Calculated properties

compound & space group & method & cell volume per atom [Å³ per atom] \\
\hline
PtAgBi$_{2}$ & No. 164 & r²SCAN+SOC & 24.6 \\
Sc$_{3}$RhCu$_{2}$ & No. 164 & SevenNet-l3i5 (machine-learned potential) & 17.2 \\
Mg$_{3}$Sc$_{3}$Pd$_{2}$Au & No. 189 & DFT (PBEsol) & 19.1 \\
CsUO$_{3}$Br & No. 11 & DFT (PBEsol) & 23.5 \\